DFT results

Within DFT (r2SCAN), an In atom (bonded to 6 O; 2.69 Å from the defect) at interstitial H (charge -1; as a hydroxyl; nearest metals In at 2.6 Å, In at 2.7 Å, In at 2.8 Å, In at 2.9 Å and In at 3.1 Å) in amorphous In-Ga-O with In:Ga = 3:1 (remark: such values missed their lab check, which had only other elements; a learned potential made the glass; it may ionize in a larger cell; metals trap two of the electrons, and in HSE06 such forms are almost never as stable as charge +1; the sign means little, as η is near 1) is found to have a ¹¹⁵In C_Q of -229 MHz and a η (EFG) of 0.97. Within B2GP-PLYP-D3(BJ)//ωB97X-D3(BJ), the gas-phase dissociative electron attachment e⁻ + GaMe2(OSiMe3) → GaMe(OSiMe3) + CH3⁻ (remark: not checked against measurements) is found to have a 0 K thermochemical limit for the reaction of 3.18 eV. Within LAK, Rh6Sn4B [P63/mmc] (r2SCAN structure) is found to have a ballistic-limit conductance per cross-sectional area, current crossing the (0001) plane of 0.283 ×10¹⁵ S/m², a ballistic-limit conductance per cross-sectional area, current crossing the (10-10) plane of 0.174 ×10¹⁵ S/m², a ballistic-limit conductance per cross-sectional area, current crossing the (11-20) plane of 0.174 ×10¹⁵ S/m² and a ballistic-limit conductance per cross-sectional area, current crossing the (10-11) plane of 0.186 ×10¹⁵ S/m². ZrO2:Ti (Pca2₁, Ti on 18.8% of cation sites) (fully relaxed, single Zr26Ti6O64 SQS) was studied in DFT (PBEsol) (remark: not checked against measurements; uncertain, as one strain is very soft), where its bulk modulus (Voigt–Reuss–Hill average) equals 129 GPa and its polycrystalline shear modulus in the Hill approximation equals 86 GPa.